O3SSn in P21/m, constrained to the PbSO3 lattice by r²SCAN → mean electron effective mass 0.69 electron masses
F6In2Sn in Fm-3m by r²SCAN → mean electron effective mass 0.58 electron masses